{"compound": "Pd8In2P", "space_group": "P4/mmm, #123", "method": "r²SCAN", "L* (CIELAB colour)": 84, "CIE a*": 0.00, "b* value": 6, "C*_ab": 6}
{"compound": "YPdIn4", "space_group": "Cmcm, #63", "method": "r²SCAN", "L* (CIELAB colour)": 85, "CIE a*": -1, "b* value": 2, "C*_ab": 3}
{"compound": "Ti2TaIr3", "space_group": "Pmma, #51", "method": "r²SCAN", "L* (CIELAB colour)": 78, "CIE a*": 2, "b* value": -1, "C*_ab": 2}
{"compound": "TaNi2Ru", "space_group": "P4/mmm, #123", "method": "r²SCAN", "L* (CIELAB colour)": 84, "CIE a*": -1, "b* value": 3, "C*_ab": 3}
{"compound": "Zr6CN3", "space_group": "R3, #146", "method": "r²SCAN", "L* (CIELAB colour)": 69, "CIE a*": 2, "b* value": 0.00, "C*_ab": 2}
{"compound": "Fe15Si", "space_group": "Pm-3m, #221", "method": "r²SCAN", "L* (CIELAB colour)": 77, "CIE a*": 1, "b* value": 3, "C*_ab": 3}
{"compound": "Nd3NiGa10", "space_group": "Pmmm, #47", "method": "r²SCAN", "L* (CIELAB colour)": 79, "CIE a*": 1, "b* value": 3, "C*_ab": 3}
{"compound": "Ca4IrAu", "space_group": "C2/c, #15", "method": "r²SCAN", "L* (CIELAB colour)": 79, "CIE a*": -2, "b* value": 9, "C*_ab": 9}
{"compound": "YCuGa3", "space_group": "I4mm, #107", "method": "r²SCAN", "L* (CIELAB colour)": 83, "CIE a*": -2, "b* value": 4, "C*_ab": 5}
{"compound": "Y4NiTeSe2", "space_group": "P2/m, #10", "method": "r2SCAN+rVV10", "L* (CIELAB colour)": 60, "CIE a*": 6, "b* value": -1, "C*_ab": 6}
{"compound": "La6SbSe2S3", "space_group": "C2/m", "method": "r2SCAN+rVV10", "L* (CIELAB colour)": 51, "CIE a*": -2, "b* value": -9, "C*_ab": 9}
{"compound": "WNi4Ir", "space_group": "F-43m, #216", "method": "r²SCAN", "L* (CIELAB colour)": 86, "CIE a*": -1, "b* value": 3, "C*_ab": 3}
{"compound": "KAu3Sn3", "space_group": "Pmmn, #59", "method": "r²SCAN", "L* (CIELAB colour)": 84, "CIE a*": 2, "b* value": 0.00, "C*_ab": 2}
{"compound": "Rh2GaAl", "space_group": "Fm-3m", "method": "r²SCAN", "L* (CIELAB colour)": 71, "CIE a*": 3, "b* value": -3, "C*_ab": 4}
{"compound": "YRuPtGe2", "space_group": "I-4m2, #119", "method": "r²SCAN", "L* (CIELAB colour)": 73, "CIE a*": 6, "b* value": 6, "C*_ab": 9}
{"compound": "RhCu2Au", "space_group": "P4/mmm", "method": "r²SCAN", "L* (CIELAB colour)": 84, "CIE a*": -1, "b* value": 2, "C*_ab": 3}
{"compound": "Ag2SbAsS4", "space_group": "Imma, #74", "method": "r²SCAN", "L* (CIELAB colour)": 80, "CIE a*": 0.00, "b* value": -1, "C*_ab": 1}
{"compound": "CaLa2MgCo", "space_group": "P4/mmm, #123", "method": "r²SCAN", "L* (CIELAB colour)": 77, "CIE a*": 2, "b* value": -1, "C*_ab": 2}
{"compound": "ScTi5Ir6", "space_group": "Immm, #71", "method": "r²SCAN", "L* (CIELAB colour)": 80, "CIE a*": 0.00, "b* value": 1, "C*_ab": 1}
{"compound": "HfZrAs2Te2", "space_group": "Imm2, #44", "method": "r²SCAN", "L* (CIELAB colour)": 69, "CIE a*": 2, "b* value": -1, "C*_ab": 3}
{"compound": "Ca2Sn2As3", "space_group": "C2/m, #12", "method": "r2SCAN+rVV10", "L* (CIELAB colour)": 68, "CIE a*": 0.00, "b* value": -4, "C*_ab": 4}
{"compound": "MnCuAu", "space_group": "I4mm", "method": "r²SCAN", "L* (CIELAB colour)": 73, "CIE a*": -1, "b* value": 2, "C*_ab": 3}
{"compound": "Zr2PtAl3", "space_group": "R-3m, #166", "method": "r²SCAN", "L* (CIELAB colour)": 78, "CIE a*": -2, "b* value": 6, "C*_ab": 6}
{"compound": "SrNiSn3", "space_group": "Cmmm, #65", "method": "r²SCAN", "L* (CIELAB colour)": 76, "CIE a*": -1, "b* value": 1, "C*_ab": 2}